crystal & symmetry & functional & result \\
\hline
trigonal TiSi$_3$O$_8$ & No. 143 & PBEsol & volumetric mass density 2.036 g/cm3; mean nearest-neighbour distance 1.634 Å; cell parameter a 5.243 Å; unit-cell parameter c 8.912 Å; average nearest-neighbor distance at the 4-coordinate Ti site 1.799 Å \\
monoclinic Al$_3$YN$_4$ & No. 12 & PBEsol & volumetric mass density 4.707 g/cm3; mean nearest-neighbour distance 2.051 Å; cell parameter a 13.62 Å; b-axis length 2.990 Å; unit-cell parameter c 10.11 Å; lattice angle β of the conventional cell 129.3 degrees \\